Crystal & Case & Method & Remark & Si solution energy E$_{sol}$ (α-cristobalite as source, monoclinic HfO$_2$ as by-product) [eV per Si] & Absolute change in vacuum-level offset upon doping [eV] \\
\hline
unsupported 6-cation-layer HfO$_2$ (-111) slab cleaved from the monoclinic P21/c phase & bare, doped with 1 Si for Hf per 44 Å² cell, dopants in the middle layers & LDA on r2SCAN+rVV10 geometries & not checked against measurements & 1.755 & 0.06 \\